The initial uptake of MoCl5 after the inhibitor trimethylamine (100 Pa; a full layer wherever it stays) on clean Mo(110) vs. a-Si3N4, σ(NH2) = 4.3 nm⁻², σ(NH) = 4.3 nm⁻² (precursor at 10 Pa) was studied in transition-state theory on rev-vdW-DF2//r²SCAN+rVV10 (no better than guessing on published processes) (remark: this method missed its lab check on sticking probabilities; first steps on ideal surfaces, not a film's selectivity; one patch of a glass that a learned potential made; the slab has a lower form; this approach missed its lab check on selectivity; uptake on Mo(110) may be too high; uptake on Si3N4 may be too high), where its log10 of the uptake rate ratio of Mo(110) to Si3N4 at 250 °C equals 0.0 and its log10 of the uptake rate ratio of Mo(110) to Si3N4 at 400 °C equals 0.5.